With r2SCAN, we obtain for vanadium-gallium (No. 63) an imaginary dielectric function ε2 (interband only) at 3 eV of 26 and an imaginary dielectric function ε2 (interband only) at 5 eV of 8.6.